At the r²SCAN+U level, Cr2VO6 [Pna2_1] shows a max. atomic moment of 2.14 μ_B, a net magnetization of 0.67 T and a min(E_non-FM) − EFM of 24.3 meV per magnetic atom.
At the PBE level, Mn4Co4NiSn [R-3m] shows a max. atomic moment of 3.08 μ_B, a net magnetization of 1.67 T, a magnitude of the spin polarisation of the Fermi-level density of states of 100 % and a min(E_non-FM) − EFM of 76.4 meV per magnetic atom.
According to r2SCAN, SrMoO3 [Imma] has a max. atomic moment of 0.80 μ_B, a net magnetization of 0.00 T, a magnitude of the spin polarisation of the Fermi-level density of states of 0.0 % and a min(E_non-FM) − EFM of -109 meV per magnetic atom.
At the r2SCAN level, CaVS2 [R-3m] shows a max. atomic moment of 2.38 μ_B, a net magnetization of 0.00 T and a min(E_non-FM) − EFM of -57 meV per magnetic atom.